First-principles data

r²SCAN with spin–orbit coupling gives tetragonal Cr2RhPt in #119 a magneto-crystalline anisotropy energy density K_MCA of 4.49 MJ/m³ and a MAE of 0.79 meV per magnetic atom.
r²SCAN with spin–orbit coupling predicts that Cr3SnS8 in R-3m has a magneto-crystalline anisotropy energy density K_MCA of 0.016 MJ/m³ and a MAE of 0.0080 meV per magnetic atom.
r²SCAN with spin–orbit coupling gives KBa2Cr2F11 in I4/mmm a magneto-crystalline anisotropy energy density K_MCA of -0.028 MJ/m³ and a MAE of -0.023 meV per magnetic atom.
r²SCAN with spin–orbit coupling predicts that hexagonal Mo2Mn3Ni in #194 has a magneto-crystalline anisotropy energy density K_MCA of 0.53 MJ/m³ and a MAE of 0.088 meV per magnetic atom.